ZnSnSb2 (space group I-42d), (110) surface by RPBE (remark: on (110), C next to Sn, O to Sb) => dissociative adsorption barrier of gas-phase CO2 (RPBE) 1.89 eV
(1 1 0)-oriented Rh2InAl surface (space group Fm-3m) by RPBE (remark: on (110), C nearest to Rh, O to Al) => dissociative adsorption barrier of gas-phase CO2 (RPBE) 0.61 eV
(1 0 2)-oriented Mn4Pd9In3 surface (space group I4/mmm) by RPBE (remark: on (102), C next to Pd, O to Mn) => dissociative adsorption barrier of gas-phase CO2 (RPBE) 1.17 eV, RPBE energy of the CO2 dissociation transition state relative to the gas-phase molecule and clean surface 1.17 eV
Ac2Pd6Si (space group R-3m), (10-11) surface by RPBE (remark: on (10−11), C next to Pd, O to Ac and Pd) => dissociative adsorption barrier of gas-phase CO2 (RPBE) 0.65 eV, dissociation barrier of adsorbed CO2 (RPBE) 1.13 eV, RPBE energy of the CO2 dissociation transition state relative to the gas-phase molecule and clean surface 0.65 eV, E_ads(dissociated CO2, adjacent fragments, RPBE) 0.19 eV
(0 0 1)-oriented MgNi8Zn11Ge4 surface (space group Imm2) by RPBE (remark: on the Ni2Zn side of (001), C nearest to Ni, O to Mg) => dissociative adsorption barrier of gas-phase CO2 (RPBE) 0.54 eV
V3Rh2B4 (space group Immm), (010) surface by RPBE (remark: on (010), next to Rh) => dissociative adsorption barrier of gas-phase CO2 (RPBE) 0.69 eV, RPBE energy of the CO2 dissociation transition state relative to the gas-phase molecule and clean surface 0.69 eV, E_ads(dissociated CO2, adjacent fragments, RPBE) 0.06 eV
(0 0 1)-oriented YPt5Si surface (space group P4/mmm) by RPBE (remark: on (001), nearest to Pt and Si) => dissociative adsorption barrier of gas-phase CO2 (RPBE) 0.86 eV, RPBE energy of the CO2 dissociation transition state relative to the gas-phase molecule and clean surface 0.86 eV, E_ads(dissociated CO2, adjacent fragments, RPBE) 0.42 eV
(1 1 1)-oriented L12 Ni3Ge surface by RPBE (remark: on (111), nearest to Ni) => dissociative adsorption barrier of gas-phase CO2 (RPBE) 1.2 eV, RPBE energy of the CO2 dissociation transition state relative to the gas-phase molecule and clean surface 1.20 eV
(0 0 1)-oriented FeNi2Zn surface (space group Pmma) by RPBE (remark: on (001), C next to Ni, O to Ni and Zn) => dissociative adsorption barrier of gas-phase CO2 (RPBE) 1.15 eV, RPBE energy of the CO2 dissociation transition state relative to the gas-phase molecule and clean surface 1.15 eV, E_ads(dissociated CO2, adjacent fragments, RPBE) 0.32 eV
(0 0 1)-oriented SnMoO2 surface (space group C2/m) by RPBE (remark: on the Sn side of (001), next to Sn) => dissociative adsorption barrier of gas-phase CO2 (RPBE) 1.68 eV, RPBE energy of the CO2 dissociation transition state relative to the gas-phase molecule and clean surface 1.68 eV
Pd2MnIn (space group Fm-3m), (110) surface by RPBE (remark: on (110), nearest to Mn and Pd) => dissociative adsorption barrier of gas-phase CO2 (RPBE) 1.37 eV, RPBE energy of the CO2 dissociation transition state relative to the gas-phase molecule and clean surface 1.37 eV
(1 0 -1)-oriented vanadium(III) sulfide surface (space group P21/m) by RPBE (remark: on (10−1), nearest to V) => dissociative adsorption barrier of gas-phase CO2 (RPBE) 2.38 eV, RPBE energy of the CO2 dissociation transition state relative to the gas-phase molecule and clean surface 2.38 eV